- KLaTi2O6 (I-42m), (100) face, thickness t = 10.9 Å: HSE03 electron affinity 3.35 eV
- zinc germanium nitride (P3m1), substitutional Sb on the Ge site, 1 out of 9: DFT-LDA (remark: doubtful: it includes the strain energy of another functional's geometry) substitution energy 2.68 eV
- Hf2CN (R-3m), neutral N vacancy, 28-atom supercell, referenced to the pure elements: DFT (PBEsol) formation energy 3.40 eV
- zinc-blende aluminum antimonide: DFT (PBE) formation energy -0.17 eV/atom; vs experimental value: formation enthalpy = -50.2 kJ/mol (cubic, 298 K)
- tin monoxide, two-dimensional crystal: hybrid DFT (HSE06) electron affinity 2.10 eV
- ordered WGe0.5Si1.5 (Cmmm), neutral Si vacancy (next to 2 Ge, 3 Si and 5 W), 24-atom supercell, referenced to the pure elements: PET-MAD-S 1.6 (machine-learned potential) formation energy 1.55 eV
- TiMoSi4 (F222), (110) face, thickness t = 8.2 Å: DFT (PBE) work function 4.25 eV
- ZrSnTe (P4/nmm), substitutional Hf on the Zr site, 1 out of 8: AM05 density of states within about 0.4 eV of the Fermi level 0.272 states/eV per atom
- CoRhAl4 (R-3m): DFT (PBE) formation energy -0.49 eV/atom
- wurtzite-derived zinc silicon nitride, (100) face, thickness t = 7.9 Å: DFT (PBEsol) surface energy 2.04 J/m2
- MgCd3Zn2O6 (P3m1), substitutional Cu on the Zn site (site 2 of 2), 25% Cu doping: LDA+U (remark: doubtful: the moment doesn't fit the electron count, so bands are partly filled on this k-mesh) net spin moment of the cell 1.124 μB, largest spin moment on one atom 0.741 μB
- ordered W0.5Mo0.5, (001)-oriented film, parent-cubic {110} orientation, with a thickness of about 9 Å: DFT (PBE) lattice constant a 3.169 Å, lattice constant b 4.486 Å, mean distance to the nearest neighbour 2.679 Å, height between the outermost atoms 6.627 Å
- GeSi5N8 (R-3m), neutral Ge-on-Si antisite (6-fold site), 28-atom cell, from the pure elements: AM05 (remark: doubtful: it includes the strain energy of another functional's geometry) formation energy 3.05 eV
- FeCo2Pt (C2/m): DFT-LDA lattice constant a 8.326 Å, lattice constant b 2.580 Å, lattice constant c 4.397 Å, density 13.21 g/cm³, mean distance to the nearest neighbour 2.474 Å, β of the conventional cell 101.0 °
- face-centered cubic aluminum: DFT (r2SCAN) density of states within about 0.2 eV of the Fermi level 0.359 states/eV per atom, mean Fermi velocity 15.46 10⁵ m/s
- CuPt-ordered Ga0.5Al0.5As, (11-20) face, thickness t = 4.0 Å: HSE06@PBE calculated band gap 2.38 eV
- GaAlO3 (R-3), (0001) face, thickness t = 4.5 Å: DFT (PBE) electron affinity 3.20 eV
- SnSSe (C2/m), sheet, 1 layer: PBE+D3(BJ) cleavage energy 0.33 J/m2
- ordered AgCl0.5Br0.5 (R-3m), substitutional Zn on the Ag site, biaxially strained by -1.5% in the (0001) plane ({111} in cubic notation), 25% replaced by zinc: DFT-LDA (remark: doubtful: it relaxed to a cell whose proportions differ from the given one's by over 8%) calculated gap between filled and empty levels 0.000 eV
- rubidium cadmium bromide (Pm-3m): DFT (r2SCAN) shear modulus (Hill average) 13.32 GPa, Young's modulus (Hill average) 34.73 GPa, elastic constant C11 54.00 GPa, elastic constant C12 17.30 GPa, elastic constant C44 10.72 GPa, Poisson's ratio (Hill average) 0.304
- GaAl2N3 (P3m1), neutral Al vacancy (site 2 of 2), 24-atom supercell, referenced to the pure elements: DFT (PBE) (remark: doubtful: it includes the strain energy of another functional's geometry) formation energy 8.82 eV
- ordered CuS0.5Se0.5 (P3m1), neutral S vacancy (site 1 of 3), cell size N_atoms = 36: DFT-LDA density of states within about 0.4 eV of the Fermi level 0.408 states/eV per atom
- TiMoSi (Ima2): r²SCAN+rVV10 formation energy -0.59 eV/atom
- Fe2Ni3 (C2/m): EAM (force field) volume 10.6 Å³/atom